When the reaction N2H4(g) + H* → N2H3* + H2(g) (exchange with a surface group; the molecule's H atom bonds to the surface group's H atom, and the rest of the molecule stays on the surface) at a surface Ga atom on otherwise bare GaN(11-20) surface (1.14 nm² supercell) is calculated with HSE06-D3(BJ)//r2SCAN+rVV10 (remark: its k-points omit Γ, so the gap may be too wide), the lowest unoccupied orbital energy of the slab on the vacuum scale after the step, once any gaseous product has left is -2.30 eV. We ran r²SCAN on a Zn atom (bonded to 4 O at 1.94 to 2.03 Å) (the lower in coupling of 2 such) in a-Ga-Zn-O (cation ratio Ga:Zn = 1:2) (quenched, defect-free, sample ID 5) (remark: such values missed their lab check; a learned potential made the glass) and found that its ⁶⁷Zn quadrupolar coupling constant C_Q is 18.0 MHz and its asymmetry parameter η of the electric field gradient tensor is 0.51. When self-trapped holes (a peroxide at charge +2) in amorphous In-Ga oxide (In:Ga = 1:5) (within a few Å of a VBM O site, initial bond lengths: O–Ga 1.85 and 1.90 Å, O–In 2.23 Å) is calculated with r²SCAN (remark: a learned potential made the glass; not checked against measurements, and a related check on crystals missed; one site in one model), the (0/+2) CTL below the CBM is 2.00 eV and the (0/+2) CTL above the VBM is 0.15 eV. We ran optB88-vdW//rev-vdW-DF2 on dissociation of adsorbed cyclo[C(CH3)(SiCl)CHCHCHCH] into adsorbed cyclo[C(CH3)(Si)CHCHCHCH] and adsorbed Cl on the Si-terminated ZrSi2(021) slab (axis convention c < a < b) (remark: the same calculation in rev-vdW-DF2 missed its lab check) and found that its reaction barrier measured from the adsorbed reactant is 0.28 eV. We ran PBEsol on HSE06 geometries on a S-on-O substitution neighboring a Sc-on-Hf substitution in baddeleyite-type HfO2 (charge 0, spin 1/2, on the O site with 3 Hf at a mean 2.08 Å, about C1 symmetry, nucleus: Sc with 6 O at 2.06 to 2.39 Å and 1 S at 2.41 Å, part of the defect, 2.41 Å from the atom with the most spin) (remark: this charge is never the stable one) and found that its atomic spin population (Voronoi partitioning) is 0.021 electrons. When a surface Ir atom (bonded to H and 9 Ir; level with the adsorbate-free surface's top heavy atom; one of 3 alike) beside the adsorbed product of the step OMe* → H2C=O* + H* (earlier: OMe is adsorbed alone) on adsorbate-free Ir(111) (at a coverage of 0.98/nm²) is calculated with RPBE ΔSCF on r2SCAN+rVV10 geometries (remark: the product may have lower forms), the EB(Ir 4f7/2) (EF = 0, calibrated to one experimental line) is 60.36 eV and the binding energy offset of the iridium 4f7/2 photoemission peak from the substrate's own peak is -0.45 eV. When a Se-on-N substitution in beta-Si3N4 (P63/m, #176) (N 2c site on the threefold axis, -1 charge state) is calculated with PBEsol (remark: its small supercell probably lowers the symmetry), the minimum principal value of the onsite force-constant tensor Φii of the selenium atom is 8.1 eV/Å², the on-site IFC of Se (intermediate axis) is 21.6 eV/Å² and the Se self-force constant along the stiffest principal axis is 24.2 eV/Å². When a Zn atom (bonded to 5 O; 3.85 Å from the defect) at an O vacancy holding one H (charge -1; as H on metal; the missing O was bonded to 2 Ga and 2 Zn; nearest metals Ga at 1.8 Å, Zn at 2.2 Å, Ga at 2.4 Å, Zn at 3.3 Å and Ga at 3.6 Å) in amorphous mixed oxide of indium, gallium and zinc in the atomic proportions 1:3:2 is calculated with r²SCAN (remark: such values missed their lab check; a learned potential made the glass; metals trap two of the electrons, and in HSE06 such forms are almost never as stable as charge +1), the ⁶⁷Zn quadrupolar coupling constant C_Q is -15.0 MHz and the asymmetry parameter η of the electric field gradient tensor is 0.79. When the gas-phase dissociation MnCp(CO)2(NCMe) → MnCp(CO)(NCMe) + CO (NCMe: acetonitrile) is calculated with PBE0-D3(BJ)//ωB97X-D3(BJ) (remark: not checked against measurements; the double hybrid and the other functionals disagree; a ground state's spin is unsure), the energy required to break the bond at T = 0 K is 1.60 eV. We ran RPBE on r2SCAN geometries on Na migration by the interstitial mechanism in WN (Pm-3m) (remark: not checked against measurements) and found that its Em (3D) is 6.49 eV and its highest saddle-point energy along the Na diffusion path relative to bulk Na is 7.72 eV. We ran RPBE//rev-vdW-DF2 on Al(CH3)3 adsorbed on Al-terminated RuAl(100) precovered with 13.0 F per nm² (1.07 nm² cell) (remark: the same calculation in rev-vdW-DF2 missed its lab check on clean surfaces; the surface itself rearranges; the layer rearranges into a higher form than its reference, and a lower one may exist; it binds differently on the clean surface) and found that its adsorption energy difference from the bare surface (positive if weaker) is 0.66 eV. We ran harmonic transition-state theory on RPBE//rev-vdW-DF2 on the reaction Ni(iPr-amd)2* → Ni(iPr-amd)* + iPr-amd* on Ni/Si-terminated NiSi(111) precovered with 2.6 Si per nm² (1.54 nm² cell, iPr-amd: N,N'-diisopropylacetamidinate) (remark: the surface itself rearranges; the layer rearranges into a higher form than its reference, and a lower one may exist; the path may rise further; only an estimate, as no saddle converged; may be too fast, as any rise to the separated fragments isn't counted) and found that its log10 kf(200 °C) in s⁻¹ is -3.2, its log10 kf(300 °C) in s⁻¹ is -0.3 and its log10 kf(400 °C) in s⁻¹ is 1.7. When an O atom (of a hydroxyl; neighbours Ga at 2.09 Å (which has 5 O), In at 2.23 Å (5 O), In at 2.35 Å (6 O); H at 1.007 Å; 1.01 Å from the defect) at interstitial H (charge +1; as a hydroxyl; nearest metals Ga at 2.3 Å, In at 2.4 Å, In at 2.6 Å, Ga at 2.7 Å and In at 2.9 Å) in amorphous In-Ga oxide (In:Ga = 1:2) is calculated with HSE06 ΔSCF on r2SCAN geometries (remark: a learned potential made the glass; without the cell's charged background, about 0.2 eV higher per unit of positive charge), the O 1s core-level shift (CLS) from the mean O binding energy in the pristine film is 0.59 eV. When a La-on-Al substitution neighboring a Zr-on-Al substitution in α-Al2O3 (charge +2, spin 1/2, about C1 symmetry, nucleus: Al with 6 O at 1.78 to 2.03 Å, 1.97 Å from the atom with the most spin) is calculated with r2SCAN on HSE06 geometries, the ²⁷Al quadrupolar coupling constant is 5.25 MHz and the atomic spin population (Voronoi partitioning) is -0.006 electrons. When N diffusion along the Σ11 (113)[1-10] symmetric tilt grain boundary in fcc Ag is calculated with PBEsol (remark: the same calculation in r2SCAN missed its lab check), the Q along [1-10] (formation + migration) is 0.79 eV, the Q along [33-2] (formation + migration) is 0.94 eV, the activation energy difference relative to bulk diffusion, along the easiest direction is 0.12 eV and the activation energy in the easiest direction minus the bulk value, plus the segregation energy is -0.36 eV. When polar orthorhombic (space group No. 29) Hf0.5Zr0.5O2 co-substituted with La (6.25% of cation sites) and Y (6.25% of cation sites) plus compensating O-site vacancies (3.12% of O sites) (σ = 0, single SQS configuration, Hf14Zr14La2Y2O62) is calculated with r2SCAN+rVV10 (remark: not checked against measurements), the ⟨ε∞⟩ is 4.76. When the pre-reaction complex of the gas-phase ligand exchange RuOF4 + SiH2Cl2 → RuOClF3 + SiH2ClF (singlet spin state) is calculated with PW6B95-D3(BJ)//ωB97X-D3(BJ) (remark: not checked against measurements), the relative enthalpy at 298 K (vs. separated reactants) is -13.9 kJ/mol. When cubic BN (F-43m) doped with Zn on 3.12% of the B sites (2.7×10²¹ cm⁻³) (periodic dopants in charge state q = 0, undoped lattice parameters from r2SCAN, w/o SOC) is calculated with r²SCAN (remark: not checked against measurements; its carriers are neither clearly free nor bound; the valence band edge is ill-defined), the shift of the lowest minority-spin VBM-derived level upon doping is -0.597 eV, the spectral weight of the lowest VBM-derived level (minority spin) is 41 %, the doping-induced valence-band-edge shift ΔEv for the second-lowest split component (minority spin) is 0.505 eV and the spectral weight of the second-lowest-energy component of the split valence band maximum in the minority-spin channel is 55 %. When vacancy-mediated Sc diffusion in Ni2Si (Pnma, #62) (Ni-site species + V_Ni pair, cell setting with b < a < c) is calculated with r²SCAN (remark: this method missed its lab check), the diffusion activation energy at constant vacancy concentration is 1.56 eV. We ran r2SCAN+rVV10 on KNbO3 (perovskite) (biaxially strained (110) film, ε = 0%, space group R3m, pseudo-cubic frame with a ≤ b) (remark: this method missed its lab check; the cell is polar, so this may be a frozen ferroelectric's response; one mode may be slightly unstable; r2SCAN+rVV10 missed a lab check of how strain shifts anatase's soft mode) and found that its soft TO mode frequency for E ∥ a is 212 1/cm, its soft-mode frequency along the b axis is 212 1/cm, its frequency of the c-polarised soft phonon is 212 1/cm, its soft-mode share of the a-axis lattice permittivity is 0.71, its proportion of the ionic dielectric response along b arising from the soft phonon is 0.71 and its ratio of the soft-mode dielectric strength to the ionic permittivity along c is 0.74. We ran r²SCAN on near-interface C_O with added H in a-SiO2/a-InGaZnO4 (model 2) (a-InGaZnO4 side of interface 2, d = 3.4 Å) (remark: one site in one model; not checked against measurements) and found that its H binding energy at fixed charge state q = -1 (free-atom reference, positive = bound) is 4.01 eV. When an O atom (bonded to 4 Zn at 1.93 to 2.06 Å) in amorphous mixed oxide of indium, gallium and zinc in the atomic proportions 1:3:6 (quenched, defect-free, sample ID 8) is calculated with r²SCAN (remark: such values missed their lab check; a learned potential made the glass), the nuclear quadrupole coupling constant C_Q of ¹⁷O is 1.93 MHz and the asymmetry parameter η of the electric field gradient tensor is 0.36. We ran r²SCAN on an O atom (bonded to 3 Ga; 3.16 Å from the defect) at an O vacancy (charge +2; the missing O was bonded to 2 Ga; nearest metals Ga at 2.5 Å, Ga at 2.9 Å, Ga at 3.2 Å, Ga at 3.4 Å and Ga at 3.6 Å) in amorphous Ga2O3 (remark: not checked against measurements; a learned potential made the glass; includes a lasting rearrangement of the glass; without the cell's charged background, about 0.2 eV higher per unit of positive charge; with the core hole its sign may differ) and found that its initial-state O 1s binding energy relative to the average for oxygen in the defect-free film is 0.66 eV and its initial-state O 1s core-level shift (CLS) from the same atom's binding energy in the pristine structure is 0.26 eV. When the band of the Si-H stretch of SiH2 bonded to N and O (the higher in wavenumber of 2 such; one mode per cell) at the reacting site before the step O-H* + O-SiH2(NHtBu)* → (O)2SiH2* + tBuNH2 (earlier: SiH2(NHtBu)2 binds at O-H and loses NHtBu as tBuNH2) on a-InGaZnO4 with 6.9 surface OH sites per nm² (cell area 1.2 nm²) is calculated with PBEsol (remark: one small patch, and a learned potential made the glass), the average bond length for the stretching mode is 1.492 Å. When Ru(EtCp)2 adsorbed on a free monolayer of WS2 (coverage 0.72 per nm², intact) is calculated with r2SCAN+rVV10, the net Bader charge of the adsorbate is -0.01 e and the adsorption-induced change in vacuum level, ΔE_vac is -0.14 eV. When aqueous-phase Si–N bond breaking by HF in silicon nitride modeled by the SiF3-NHSiH3 cluster (plus 6 explicit H2O, etchant conc. 1 M, proceeding associatively) is calculated with PBE0-D3(BJ)/SMD//B3LYP-D4 (remark: this method missed its lab check; ωB97M-V's Si-N barriers are far below those from measured etch rates), the Δ‡G at 25 °C (greatest increase from the reactants or any preceding local minimum) is 37.0 kJ/mol and the log10 of the pseudo-first-order Eyring rate constant per bond in s⁻¹ at 25 °C and 1 mol/L etchant is 6.3. When Hf migration by the vacancy mechanism in zinc-blende InP (F-43m) (path: the lowest for long-range travel, on In's site, paired with a vacancy of In, charge -2) is calculated with HSE06 (remark: the same calculation in r2SCAN missed its lab check), the pressure derivative of the migration barrier, dE_m/dP is 0.7 Å3, the strain derivative of the migration barrier for biaxial strain in the (001) plane (tensile positive), minimum over orientations is -56 meV/%, the dE_m/dε for in-plane biaxial strain, (001) plane (ε > 0 in tension, max. over orientations) is 73 meV/%, the smallest signed change in migration barrier per unit tensile strain over all orientations, uniaxial stress along [110] is -32 meV/% and the highest change in migration barrier per unit tensile strain over all orientations, uniaxial stress along [110] is 56 meV/%. When interstitial Fe in MgZn3Se4 (P-43m) (an ordered alloy) is calculated with HSE06 (remark: a lower state may be missing; a further charge may be stable; this method missed its lab check), the most positive thermodynamically stable charge state is 2 e and the q_min (lowest stable charge state) is 0.00 e. When a Cu-on-Y substitution in bixbyite Y2O3 (charge +1, spin 1/2, on the Y site with 6 O at a mean 2.28 Å, about C1 symmetry, nucleus: O with 4 Y at 2.28 to 2.37 Å, 2.7 Å from the atom with the most spin) is calculated with PBEsol on HSE06 geometries, the a_iso(¹⁷O) is -16.2 MHz, the uniaxial hyperfine constant b of the oxygen-17 nucleus (A∥ = a + 2b) is -26.7 MHz, the quadrupolar coupling constant χ of oxygen-17 is -2.80 MHz and the atomic spin population (Voronoi partitioning) is 0.174 electrons. We ran rev-vdW-DF2 on the reaction Mo(PhMe)2* → Mo(cyclo[C(CH2)CHCHCHCHCH])(PhMe)* + H* on Mo(110) precovered with 9.1 H per nm² (surface cell area 1.75 nm²) (remark: this method missed its lab check on clean surfaces' barriers) and found that its reaction barrier measured from the adsorbed reactant is 0.27 eV and its TS energy shift, covered minus clean surface, gas-referenced is 0.18 eV. When a Ca-on-Ga substitution in ordered Ga0.75Al0.25P (P-43m, #215) (chemically ordered alloy) is calculated with HSE06 (remark: not checked against measurements), the most positive thermodynamically stable charge state is 0.00 e and the q_min (lowest stable charge state) is -1 e. When the gas-phase oxidative addition NbCp(CO)3 + SiH2Cl2 → NbH(SiHCl2)Cp(CO)3 is calculated with ωB97X-D3(BJ), the reaction entropy ΔSr (298 K, 1 bar) is -177.0 J/(mol K) and the zero-point vibrational energy contribution to the heat of reaction is 1.8 kJ/mol.